DFT results

Formula; System; Theory; Remark; Energy of the initial state relative to the neutral site alone and NH3 in the gas [eV]; Energy of the transition state relative to the neutral site alone and NH3 in the gas [eV]; Energy of the final state relative to the neutral site alone and NH3 in the gas [eV]
near-interface V_O, monoclinic HfO2(001) on amorphous SiO2; 6.0 Å into the amorphous SiO2 from interface 1, total charge 0, reaction: Si-Si + NH3 → Si-NH2 + H-Si; RPBE; "one path at one site in one model; not checked against measurements"; 0.72; 2.60; 0.56